Relaxed structures from a DFT study of the gas-phase abstraction MoOCl3 + SiCl3 → MoOCl2 + SiCl4

They can include metastable forms and fragments. Learned potentials proposed many of the starting structures.

The products' complex (6 Cl, 1 Mo, 1 O and 1 Si atoms, triplet), relaxed in ωB97X-D3(BJ):
9
pbc="F F F"
Mo 0.899 -0.575 1.65
Cl 2.268 -2.407 1.486
Cl 0.626 -0.853 -1.044
Cl -1.363 -0.919 1.873
O 1.535 0.742 2.398
Cl -2.567 -0.085 -1.496
Si -0.712 0.658 -1.482
Cl -0.209 1.355 -3.297
Cl -0.477 2.084 -0.088

The reactants' complex (6 Cl, 1 Mo, 1 O and 1 Si atoms, triplet), relaxed in ωB97X-D3(BJ):
9
pbc="F F F"
Mo -0.321 0.49 1.174
Cl -0.936 0.563 3.367
Cl 1.615 -0.661 1.501
Cl -2.182 -0.591 0.436
O -0.156 2.048 0.69
Cl -0.956 0.473 -2.611
Si 0.375 -0.367 -1.356
Cl 0.368 -2.369 -1.472
Cl 2.193 0.414 -1.728
